initially clean Cu(100) after adsorption of 15.8 H atoms per nm² (1.01 nm² cell) was studied in r²SCAN+rVV10 (remark: a rebuilt layer, which a real surface needn't reach; from a provisional projection), where its avg. ICOHP (Cu–Cu back bonds, intact), before modification, surface Cu binding 3 added H equals -0.93 eV and its mean ICOHP of remaining copper–copper back bonds after the modification at surface Cu attached to 3 added H equals -0.63 eV.